Computed values

Within r2SCAN0, a S atom occupying an As lattice site (next to 4 Al) in GaAl2AsSb2 [P3m1, No. 156] (substitution level 1/8) is found to have a computed largest spacing between adjacent energy levels near the Fermi level of 0.494 eV and a computed gap between the highest occupied and lowest unoccupied levels of 0.000 eV.

Within DFT-PBEsol, the KIn2ClBr2 (110) surface [I4/mmm, No. 139] (12.9 Å thick film) is found to have an E_vac − E_CBM of 2.61 eV.